Crystal; Theory; Remark; Minimum thermal conductivity κ_min at 300 K from the Cahill model [W/m-K]; Cahill-Pohl lower limit to the thermal conductivity at high T [W/m-K]; Compressional wave velocity [km s⁻¹]; Shear wave velocity [km s⁻¹]
Sb0.35Te0.27Se0.38 glass; r2SCAN+rVV10; "a learned potential made the glass; its conductivities tend to be high"; 0.25; 0.25; 2.22; 1.17
amorphous Sb39S34Se27; r2SCAN+rVV10; "a learned potential made the glass; its conductivities tend to be high"; 0.31; 0.31; 2.49; 1.37
AlSiOxNy glass (Al:Si = 54:46, O:N = 51:49); r2SCAN+rVV10; a learned potential made the glass; 1.4; 2.0; 8.35; 4.81
Ge0.5Te0.21Se0.29 glass; r2SCAN+rVV10; "a learned potential made the glass; its conductivities tend to be high"; 0.34; 0.34; 2.71; 1.50
Ti0.68Nb0.18Al0.14O2.02 glass; r2SCAN+rVV10; a learned potential made the glass; 1.2; 1.4; 6.27; 3.29
Si glass (density 2.262 g/cm³); r2SCAN+rVV10; a learned potential made the glass; 1.0; 1.3; 7.86; 4.64
Bi0.5Pb0.36Zr0.14O1.39 glass; r2SCAN+rVV10; "a learned potential made the glass; the cells have voids"; 0.39; 0.39; 2.43; 1.34
amorphous Al74Y15Ti11 oxide; r2SCAN+rVV10; a learned potential made the glass; 1.3; 1.6; 7.12; 3.85